Simulation summary

Task: estimate the DFT (PBEsol) result for Mg$_{3}$Cd$_{3}$S$_{5}$Se (Pmm2, #25).
Answer: average volume per atom 19.1 A^3/atom

Task: estimate the r2SCAN meta-GGA result for GeSiO4 (Cmmm) (+2.4% uniaxial strain along [100]).
Answer: lowest ω$_{opt}$(Γ) (< 0 if imaginary) 201.3 cm⁻¹ and mean clamped-ion dielectric constant 3.623